anatase TiO2 with 1 Ca for Ti and 2 interstitial H in 8 formula units, lowest arrangement found, stress-free, space group P1, the ideal anatase cell's axes a ≤ b by PBEsol on r2SCAN+rVV10 geometries (remark: this method missed its lab check) → optical relative permittivity parallel to a 5.96, high-frequency dielectric constant along b 5.75, high-frequency dielectric constant along c 5.43
Al-doped rutile TiO2 with 1 Al replacing Ti and 1 interstitial H per 8 formula units, (110) film with in-plane lattice fixed to MoO2, most favorable arrangement found, P1 symmetry, a ≤ b in the ideal rutile frame by DFT-PBEsol (remark: the same calculation in PBEsol on the r2SCAN+rVV10 structure missed its lab check) → optical relative permittivity parallel to a 5.74, high-frequency dielectric constant along b 5.87, high-frequency dielectric constant along c 7.17
Al-doped rutile TiO2 with 1 Al replacing Ti and 1 interstitial H per 8 formula units, (001) film, -2% biaxial misfit strain, most stable of the configurations tested, P1 phase, ideal rutile frame with a ≤ b by DFT (LDA) (remark: the same calculation in PBEsol on the r2SCAN+rVV10 structure missed its lab check) → optical relative permittivity parallel to a 6.66, high-frequency dielectric constant along b 6.77, high-frequency dielectric constant along c 7.56
Ba-substituted perovskite SrTiO3 (3 Ba on Sr sites per 8 formula units), SG Cm, 1 SQS, stress = 0, pseudocubic a ≤ b ≤ c by DFT-PBEsol (remark: the same calculation in PBEsol on the r2SCAN+rVV10 structure missed its lab check) → optical relative permittivity parallel to a 6.18, high-frequency dielectric constant along b 6.12, high-frequency dielectric constant along c 6.12
Ruddlesden-Popper-type Ca2HfO4, film orientation: (001), biaxial strain: 0%, space group: Pbca, axes: ideal Ruddlesden-Popper cell, a ≤ b by DFT-PBEsol (remark: the same calculation in PBEsol on the r2SCAN+rVV10 structure missed its lab check) → optical relative permittivity parallel to a 4.06, high-frequency dielectric constant along b 4.06, high-frequency dielectric constant along c 3.99
perovskite modification of LaScO3, (001)-oriented film under -3% biaxial strain, space group P21/m, pseudocubic setting with a ≤ b by DFT (LDA) (remark: the same calculation in PBEsol on the r2SCAN+rVV10 structure missed its lab check) → optical relative permittivity parallel to a 5.19, high-frequency dielectric constant along b 5.04, high-frequency dielectric constant along c 5.19
La/Ga co-doped SrTiO3 perovskite (2 La replacing Sr and 2 Ga replacing Ti per 8 f.u.), SG Cm, 1 SQS, stress = 0, pseudocubic a ≤ b ≤ c by DFT-PBEsol (remark: the same calculation in PBEsol on the r2SCAN+rVV10 structure missed its lab check) → optical relative permittivity parallel to a 5.81, high-frequency dielectric constant along b 5.78, high-frequency dielectric constant along c 5.78
perovskite modification of BaTiO3, biaxially strained (001) film, ε = +2%, Amm2 structure, pseudocubic axes a_pc ≤ b_pc by DFT-PBEsol (remark: the same calculation in PBEsol on the r2SCAN+rVV10 structure missed its lab check) → optical relative permittivity parallel to a 5.57, high-frequency dielectric constant along b 5.57, high-frequency dielectric constant along c 6.16